According to r²SCAN, Cu₂Zn₆Al in C2/m has an average Bader volume of Cu of 14.9 Å³, an average Bader volume of Zn of 14.1 Å³ and an average Bader volume of Al of 11.2 Å³.
At the r²SCAN+rVV10 level, Li3AsO4·8H2O in P1 shows a shortest H–O distance of 0.99 Å, a shortest As–O distance of 1.69 Å and a shortest Li–O distance of 1.91 Å.
At the r²SCAN level, Y₂ZnIn₃ in Fmmm shows a plasma frequency of 4.05 eV, a v_F,rms of 5.77 ×10⁵ m/s, a ρ_0λ product of 18.5 ×10⁻¹⁶ Ω m², a smallest intraband plasma frequency of 3.97 eV, a maximum plasma frequency of 4.17 eV and a ρ_0λ along the best axis of 17.4 ×10⁻¹⁶ Ω m².
At the r²SCAN level, La₃Ir₂Ga₄ in C2/m shows a formation energy from the elements of -0.77 eV/atom.
According to HSE06, La₂NiGeO₆ in P2₁/c has a largest magnitude of the magnetisation integrated over one Ni-centred atomic sphere of 1.71 μ_B.
According to r²SCAN+U+rVV10, CsHg₂MnI₈ in P1̄ has a DOS at E_F with SOC of 0.53 per eV per atom.
At the r²SCAN level, RbSrCuF₆ in Imma shows a formation energy from the elements of -2.86 eV/atom.
At the r²SCAN level, Mg₈IrGa₂ in C2/m shows a shear modulus of 31.2 GPa, a modulus of elasticity of 78.4 GPa, a Poisson's ratio σ of 0.26, a ρ of 4.10 g/cm3, a bulk modulus of 53.1 GPa and an elastic anisotropy (universal index) of 0.98.